First-principles data

Pd4Pt2B (space group Fddd)
functional: DFT (r2SCAN)
a-axis lattice constant: 5.736 Å
b: 8.028 Å
cell length c: 17.19 Å

ThOSe (space group P4/nmm)
functional: DFT (PBEsol)
a-axis lattice constant: 3.999 Å
cell length c: 6.992 Å
density ρ: 9.711 g/cm3
average distance from each atom to its closest neighbor: 2.625 Å
mean bond length at the Th site for 4-fold coordination: 2.395 Å
lab value: a = 4.038, c = 7.03 Å (PbFCl type), density 9.49 g/cm³ (PbFCl type, X-ray density, X-ray diffraction)

Co7Mn (space group Fm-3m)
functional: DFT (PBEsol)
a-axis lattice constant: 6.937 Å

Sn3ZrS8 (space group P-3m1)
functional: r2SCAN+D3(BJ)
a-axis lattice constant: 3.661 Å
cell length c: 23.64 Å

Hf2Ge (space group I4/mcm), Ca substitutional on Hf (Ca_Hf), substitution level 1/16
functional: DFT (r2SCAN)
a-axis lattice constant: 6.631 Å
cell length c: 5.308 Å
doped-site bond distance d_avg, averaged over the 15 nearest neighbours: 3.256 Å
atomic volume change ΔΩ/Ω_0: 1.873 %

Pt3PdSe8 (space group R-3)
functional: DFT (r2SCAN)
a-axis lattice constant: 8.782 Å
cell length c: 10.67 Å
density ρ: 9.255 g/cm3
average distance from each atom to its closest neighbor: 2.550 Å
mean bond length at the Se site for 4-fold coordination: 2.615 Å

indium(III) nitride (InN), P substitutional on In (P_In), substitution level 1/24
functional: DFT (r2SCAN)
a-axis lattice constant: 3.524 Å
cell length c: 5.708 Å
doped-site bond distance d_avg, averaged over the 4 nearest neighbours: 1.703 Å
atomic volume change ΔΩ/Ω_0: -1.534 %

Sn2ZnMgAs4 (space group I-4), Si substitutional on As (Si_As), substitution level 1/16
functional: DFT (r2SCAN)
a-axis lattice constant: 5.947 Å
cell length c: 11.95 Å
doped-site bond distance d_avg, averaged over the 4 nearest neighbours: 2.555 Å
atomic volume change ΔΩ/Ω_0: -0.130 %

GaRhZrMg (space group F-43m)
functional: DFT (r2SCAN)
a-axis lattice constant: 6.476 Å
density ρ: 7.046 g/cm3
average distance from each atom to its closest neighbor: 2.804 Å
mean bond length at the Zr site for 8-fold coordination: 2.804 Å

tetragonal silicon(IV) sulfide (space group I-42d), Pb substitutional on Si (Pb_Si), dopant: Pb, 25%
functional: hybrid DFT (HSE06)
a-axis lattice constant: 5.672 Å
cell length c: 9.188 Å
doped-site bond distance d_avg, averaged over the 4 nearest neighbours: 2.496 Å
atomic volume change ΔΩ/Ω_0: 9.671 %

Pd5La3Si (space group C2/m)
functional: DFT (r2SCAN)
a-axis lattice constant: 10.72 Å
b: 13.20 Å
cell length c: 7.485 Å

U2SiGeO8 (space group I-4)
functional: DFT (PBEsol)
a-axis lattice constant: 5.019 Å
cell length c: 11.01 Å